Compound  Symmetry  Method  min. optical phonon freq. at Γ (imag. as negative) [1/cm]
La<sub>2</sub>NiMnS<sub>6</sub>  Fm-3m  MACE-MPA-0 (machine-learned potential)  -140.5
C15 CaPd2  Fd-3m  GGA-PBE  65.63